DFT results

| formula | case | functional | remark | n-type SBH (polarization away from the interface) [eV] | Schottky barrier for electrons Φ_Bn (P toward the contact) [eV] | hole SBH at the interface on the tail side of the polarization vector [eV] | depth of the valence-band maximum below the electrode Fermi level (P toward the interface) [eV] |
|---|---|---|---|---|---|---|---|
| parallel-plate capacitor of wurtzite-type AlN(0001) with both Pt(111) plates grounded | 8-cation-layer film, fcc Pt electrodes strained to the film's lattice, monodomain, sharp interfaces | PBEsol in Quantum ESPRESSO on r²SCAN+rVV10 geometries | the same calculation in HSE06 missed its lab check; an electrode reconstructed | 2.96 | 2.93 | 1.24 | 1.27 |